DFT results

Crystal; Symmetry; Case; Functional; Formation energy with Fermi level in mid gap [eV]
orthorhombic CuBSe₂; Pna2₁; Si incorporated on the B sublattice, defect formation energy minimized over growth conditions; r²SCAN with HSE06 band edges; 1.88